Simulation summary

When interstitial Cl in amorphous In-Zn oxide (In:Zn = 1:2) (charge -1, as a chloride ion, with Cl bonded to Zn at 2.60 Å, In at 2.64 Å, Zn at 2.69 Å, Zn at 2.77 Å) is calculated with r2SCAN meta-GGA (remark: a learned potential made the glass), the highest harmonic wavenumber of the defect's atoms, with the host held is 244 cm-1 and the Bader charge of that Cl is -0.68 e.

When the N_O defect in a-In-Ga-Zn-O with a cation ratio of In:Ga:Zn = 2:3:1 (charge -1, as a nitride ion, with N bonded to Ga at 1.82 Å, Ga at 1.83 Å, In at 2.03 Å) is calculated with r2SCAN meta-GGA (remark: a learned potential made the glass), the highest harmonic wavenumber of the defect's atoms, with the host held is 842 cm-1 and the Bader charge of that N is -1.62 e.

We ran r2SCAN meta-GGA on the F_O defect in a-In-Ga-Zn-O with a cation ratio of In:Ga:Zn = 2:1:3 (charge -1, as a fluoride ion, with two electrons trapped near it, with F bonded to In at 2.17 Å, In at 2.20 Å, In at 2.37 Å) (remark: a learned potential made the glass; in a larger cell the conduction band may take its electrons) and found that its highest harmonic wavenumber of the defect's atoms, with the host held is 428 cm-1 and its Bader charge of that F is -0.82 e.

We ran r2SCAN meta-GGA on the F_O defect in a-In-Ga-Zn-O with a cation ratio of In:Ga:Zn = 5:1:3 (charge -1, as a fluoride ion, with two electrons trapped near it, with F bonded to In at 2.28 Å, In at 2.35 Å, In at 2.49 Å) (remark: a learned potential made the glass; in a larger cell the conduction band may take its electrons; the ion has left its site, so it's more like an interstitial near a neutral vacancy) and found that its highest harmonic wavenumber of the defect's atoms, with the host held is 284 cm-1 and its Bader charge of that F is -0.82 e.

When interstitial O in amorphous In-Ga-Zn oxide (In:Ga:Zn = 1:2:1) (charge -2, as an oxide ion, with O bonded to Ga at 1.80 Å, Ga at 1.91 Å, Zn at 1.97 Å) is calculated with r2SCAN meta-GGA (remark: a learned potential made the glass), the highest harmonic wavenumber of the defect's atoms, with the host held is 708 cm-1 and the Bader charge of that O is -1.33 e.

We ran r2SCAN meta-GGA on interstitial F in a non-crystalline In-Ga-Zn mixed oxide (In:Ga:Zn = 1:1:2 by moles of metal) (charge -1, as a fluoride ion, with F bonded to Zn at 1.98 Å, Zn at 2.04 Å, In at 2.46 Å) (remark: a learned potential made the glass) and found that its highest harmonic wavenumber of the defect's atoms, with the host held is 422 cm-1 and its Bader charge of that F is -0.81 e.

We ran r2SCAN meta-GGA on interstitial O in a non-crystalline In-Ga-Zn mixed oxide (In:Ga:Zn = 3:1:1 by moles of metal) (charge -2, as an oxide ion, with O bonded to In at 2.10 Å, In at 2.11 Å, In at 2.12 Å) (remark: a learned potential made the glass) and found that its highest harmonic wavenumber of the defect's atoms, with the host held is 584 cm-1 and its Bader charge of that O is -1.28 e.

When incorporated water (one molecule, as H2O or two hydroxyls) in amorphous In-Ga-Zn-O with [In]:[Ga]:[Zn] = 2:1:2 (charge 0, as two hydroxyls, with O bonded to In at 2.10 Å, In at 2.12 Å, and O bonded to Zn at 2.06 Å, Zn at 2.16 Å, In at 2.32 Å) is calculated with r2SCAN meta-GGA (remark: a learned potential made the glass), the highest harmonic wavenumber of the defect's atoms, with the host held is 3534 cm-1 and the mean Bader charge of that O is -1.27 e.

We ran r2SCAN meta-GGA on interstitial oxygen in amorphous indium gallium oxide (In:Ga = 1:2) (charge -2, as an oxide ion, with O bonded to Ga at 1.80 Å, Ga at 1.85 Å, In at 2.25 Å) (remark: a learned potential made the glass) and found that its highest harmonic wavenumber of the defect's atoms, with the host held is 711 cm-1 and its Bader charge of that O is -1.30 e.

We ran r2SCAN meta-GGA on interstitial fluorine in amorphous indium gallium oxide (In:Ga = 2:1) (-1 charge state, F as fluoride coordinated to one Ga (2.07 Å) and two In (2.24, 2.29 Å)) (remark: a learned potential made the glass) and found that its highest harmonic wavenumber of the defect's atoms, with the host held is 367 cm-1 and its Bader charge of that F is -0.81 e.

We ran r2SCAN meta-GGA on substitutional F at the O site in low-density amorphous InGaZnO4 (ρ = 4.75 g/cm³) (charge -1, as a fluoride ion, with two electrons trapped near it, with F bonded to Ga at 1.86 Å, Zn at 2.35 Å, In at 2.55 Å) (remark: a learned potential made the glass; in a larger cell the conduction band may take its electrons) and found that its highest harmonic wavenumber of the defect's atoms, with the host held is 419 cm-1 and its Bader charge of that F is -0.80 e.

We ran r2SCAN meta-GGA on N on O's site in amorphous Ga-Zn oxide (Ga:Zn = 1:1) (charge -1, as a nitride ion, with N bonded to Ga at 1.80 Å, Ga at 1.81 Å, Zn at 1.88 Å) (remark: a learned potential made the glass) and found that its highest harmonic wavenumber of the defect's atoms, with the host held is 814 cm-1 and its Bader charge of that N is -1.59 e.

When interstitial Cl in a non-crystalline In-Ga-Zn mixed oxide (In:Ga:Zn = 2:2:1 by moles of metal) (charge -1, as a chloride ion, with Cl bonded to Zn at 2.40 Å, In at 2.54 Å) is calculated with r2SCAN meta-GGA (remark: a learned potential made the glass), the highest harmonic wavenumber of the defect's atoms, with the host held is 266 cm-1 and the Bader charge of that Cl is -0.68 e.

When interstitial oxygen in amorphous indium gallium oxide (In:Ga = 1:1) (charge -2, as an oxide ion, with O bonded to Ga at 1.84 Å, Ga at 1.88 Å, In at 2.37 Å) is calculated with r2SCAN meta-GGA (remark: a learned potential made the glass), the highest harmonic wavenumber of the defect's atoms, with the host held is 654 cm-1 and the Bader charge of that O is -1.30 e.

When F on O's site in amorphous In-Ga-Zn oxide (In:Ga:Zn = 10:1:1) (charge +1, as a fluoride ion, with F bonded to In at 2.19 Å, In at 2.30 Å, In at 2.58 Å) is calculated with r2SCAN meta-GGA (remark: a learned potential made the glass), the highest harmonic wavenumber of the defect's atoms, with the host held is 339 cm-1 and the Bader charge of that F is -0.81 e.

When F on O's site in amorphous In2O3 (charge +1, as a fluoride ion, with F bonded to In at 2.19 Å, In at 2.26 Å, In at 2.44 Å) is calculated with r2SCAN meta-GGA (remark: a learned potential made the glass), the highest harmonic wavenumber of the defect's atoms, with the host held is 372 cm-1 and the Bader charge of that F is -0.81 e.

We ran r2SCAN meta-GGA on one F atom replacing one O atom in amorphous In-Zn oxide (In:Zn atomic ratio 2:1) (q = +1, μ3-fluoride, In–F = 2.09, 2.18, 2.41 Å) (remark: a learned potential made the glass) and found that its highest harmonic wavenumber of the defect's atoms, with the host held is 496 cm-1 and its Bader charge of that F is -0.81 e.

When interstitial F in a non-crystalline In-Ga-Zn mixed oxide (In:Ga:Zn = 4:2:3 by moles of metal) (-1 charge state, F as fluoride coordinated to one Zn (2.03 Å) and two In (2.16, 2.30 Å)) is calculated with r2SCAN meta-GGA (remark: a learned potential made the glass), the highest harmonic wavenumber of the defect's atoms, with the host held is 439 cm-1 and the Bader charge of that F is -0.80 e.

We ran r2SCAN meta-GGA on one N atom replacing one O atom in amorphous Ga-Zn oxide (Ga:Zn atomic ratio 1:5) (charge -1, as a nitride ion, with N bonded to Zn at 1.88 Å, Zn at 1.92 Å, Zn at 1.94 Å, Zn at 2.03 Å) (remark: a learned potential made the glass) and found that its highest harmonic wavenumber of the defect's atoms, with the host held is 675 cm-1 and its Bader charge of that N is -1.54 e.

We ran r2SCAN meta-GGA on incorporated water (one molecule, as H2O or two hydroxyls) in amorphous In-Ga-Zn-O with [In]:[Ga]:[Zn] = 1:1:4 (charge 0, as two hydroxyls, with O bonded to Zn at 2.06 Å, Zn at 2.14 Å, In at 2.20 Å, and O bonded to Zn at 2.06 Å, In at 2.20 Å) (remark: a learned potential made the glass) and found that its highest harmonic wavenumber of the defect's atoms, with the host held is 3736 cm-1 and its mean Bader charge of that O is -1.27 e.

When F on O's site in amorphous In-Ga-Zn oxide (In:Ga:Zn = 3:2:1) (charge -1, as a fluoride ion, with two electrons trapped near it, with F bonded to In at 2.10 Å, Zn at 2.17 Å, In at 2.48 Å) is calculated with r2SCAN meta-GGA (remark: a learned potential made the glass; in a larger cell the conduction band may take its electrons), the highest harmonic wavenumber of the defect's atoms, with the host held is 395 cm-1 and the Bader charge of that F is -0.80 e.

We ran r2SCAN meta-GGA on F on O's site in amorphous In-Ga-Zn oxide (In:Ga:Zn = 1:4:1) (charge -1, as a fluoride ion, with two electrons trapped near it, with F bonded to In at 2.12 Å, Zn at 2.27 Å) (remark: a learned potential made the glass) and found that its highest harmonic wavenumber of the defect's atoms, with the host held is 354 cm-1 and its Bader charge of that F is -0.81 e.

When interstitial Cl in amorphous In-Zn oxide (In:Zn = 1:1) (charge -1, as a chloride ion, with Cl bonded to Zn at 2.56 Å, In at 2.62 Å, In at 2.80 Å) is calculated with r2SCAN meta-GGA (remark: a learned potential made the glass), the highest harmonic wavenumber of the defect's atoms, with the host held is 214 cm-1 and the Bader charge of that Cl is -0.67 e.

We ran r2SCAN meta-GGA on interstitial chlorine in amorphous indium gallium oxide (In:Ga = 1:5) (charge -1, as a chloride ion, with Cl bonded to Ga at 2.51 Å, In at 2.64 Å) (remark: a learned potential made the glass) and found that its highest harmonic wavenumber of the defect's atoms, with the host held is 271 cm-1 and its Bader charge of that Cl is -0.70 e.